First-principles data

Calculations on monoclinic Cd₄SSe₂Te (Pm) (+2% (001) biaxial strain) with SCAN yield an average volume per atom of 29.7 Å³ per atom.
Calculations on orthorhombic HfNb₃O₈ (C222) with r²SCAN yield a crystallographic density Dx of 6.496 g/cm^3, an average nearest-neighbour interatomic distance of 2.020 angstrom, a length of lattice vector a of 5.723 angstrom, a b lattice parameter of 9.131 angstrom, a unit cell dimension c of 5.726 angstrom and an average of the 6 shortest interatomic distances from the Nb site of 2.062 angstrom.
Calculations on monoclinic IrPt₇Si₈ (Pm) (+1.5% (100) biaxial strain) with r²SCAN yield a calculated band-gap energy of 0.00 eV.
Calculations on tetragonal NaSb (P4/mmm) with SevenNet-l3i5 (machine-learned potential) yield a lowest q = 0 optical phonon frequency ν_opt (minus sign if imaginary) of 88.29 cm-1.
With LDA, we obtain for rhombohedral AlBiFe₂O₆ (R3) a mh* (harmonic average over directions) of 1.423 m₀ and a maximum local spin moment of 3.882 Bohr magnetons.
With PET-OMAD-S (machine-learned potential), we obtain for tetragonal NbSe₈Ta (P422) (-2.25% (001) biaxial strain) an average volume per atom of 21.1 Å³ per atom.
Calculations on Sc3InAl2N6 (C2) (-2% uniaxial strain along [001]) with PBEsol yield an average volume per atom of 10.4 Å³ per atom.
Calculations on orthorhombic GeOV₂ (Cmmm) (pressurized to 8 GPa) with PBEsol yield an average volume per atom of 11.6 Å³ per atom.
Calculations on orthorhombic CuPdTi₂ (Pmm2) with PBE yield a mean density of states in a window of roughly ±0.2 eV centred on EF of 1.075 states/eV per atom and a mean Fermi speed of 2.482 10⁵ m/s.
With PBE, we obtain for orthorhombic iron diselenide (+3% axial strain along [001] at fixed cross-section) (remark: doubtful) an elastic strain energy of 10.06 meV/atom and a σ (uniaxial, tension positive) of 6.423 GPa.
Calculations on InGa3Al2N6 (Cm) with PBEsol yield an average volume per atom of 11.7 Å³ per atom.
Calculations on cubic C₄Mo₃Ta (Pm-3m) with r²SCAN yield an average volume per atom of 10.6 Å³ per atom.
With PBEsol, we obtain for NaBiSe2 (R-3m) an enthalpy of formation of -0.72 eV atom⁻¹.
Calculations on trigonal ZrSe₂ (zirconium diselenide) (P-3m1) with SevenNet-l3i5+D3(BJ) (machine-learned potential) yield a B0 of 38 GPa.
Calculations on monoclinic Mo₅Ti (P2/m) with BLYP yield a mean density of states in a window of roughly ±0.2 eV centred on EF of 0.664 states/eV per atom.
Calculations on rhombohedral HgPbS₂ (R3m) with PET-OMat-S (machine-learned potential) yield an enthalpy of formation of -0.23 eV atom⁻¹.
Calculations on orthorhombic Al₂InN₄Sc (Cmmm) with PBEsol yield an average volume per atom of 10.3 Å³ per atom.
With SevenNet-0 (machine-learned potential), we obtain for tetragonal BaCuFO (P4/nmm) (remark: without LO-TO splitting) a top zone-centre optical mode of 321 cm-1.
Calculations on wurtzite GaSb (P63mc) (-2% biaxial strain in the (10-10) plane) with r²SCAN yield an average volume per atom of 28.0 Å³ per atom.
With r²SCAN, we obtain for Sn5GePb4 (Imm2) (remark: doubtful: it includes the strain energy of another functional's geometry) an enthalpy of formation of 0.14 eV atom⁻¹.
Calculations on GaAlN2 (Pmc21) with PBEsol yield an electron effective mass m* of 0.25 m₀.
Calculations on tetragonal Ce₃O₈Sn (P4/mmm) with MACE-MPA-0 (machine-learned potential) yield an enthalpy of formation of -3.07 eV atom⁻¹.
Calculations on TiNbO4 (I-4m2) with PBE yield a magnetic moment per atom of 0.10 μ_B/atom.
With HSE06@PBE, we obtain for GeSn2N4 (Pm) a calculated band-gap energy of 1.65 eV.
Calculations on tetragonal InSb (indium antimonide) (P4/nmm) with PBE+D3(BJ) yield a crystallographic density Dx of 7.121 g/cm^3, an average nearest-neighbour interatomic distance of 3.025 angstrom, a length of lattice vector a of 4.839 angstrom, a unit cell dimension c of 4.712 angstrom and an average of the 4 shortest interatomic distances from the Sb site of 3.025 angstrom. In experiments on InSb (F-43m), the density is 5.78 g/cm³ (300 K).
With PBE, we obtain for tetragonal CrMg₂MoO₈ (I-4m2) (remark: doubtful) an electron effective mass m* of 4.06 m₀.
Calculations on CeMg (Pm-3m) (+0.8% uniaxial strain along [001]) with PW91 yield a mean Fermi speed of 0.810 10⁵ m/s, an elastic strain energy of 0.129 meV/atom and a σ (uniaxial, tension positive) of 0.163 GPa.
Calculations on AgCuAl (P3m1) (at 6 GPa) with PET-OMat-S (machine-learned potential) yield a lowest q = 0 optical phonon frequency ν_opt (minus sign if imaginary) of 70.85 cm-1.
With AM05, we obtain for orthorhombic AgNaS (Cmcm) an average volume per atom of 21.0 Å³ per atom.
With LAK, we obtain for orthorhombic N₂NbV (Pmm2) a mean density of states in a window of roughly ±0.2 eV centred on EF of 0.092 states/eV per atom.
Calculations on orthorhombic CoFe₃ (Cmmm) (+1.5% strain applied along the [010] axis) with MEAM (force field) yield an average volume per atom of 11.6 Å³ per atom.
With PBEsol, we obtain for rhombohedral Li₂NbO₆Ta (R3) (under biaxial strain of -1.5% in the (0001) plane, other dimensions fixed) a mh* (harmonic average over directions) of 1.716 m₀, an elastic strain energy of 5.935 meV/atom and a mean in-plane stress σ∥ (positive = tensile) of -5.308 GPa.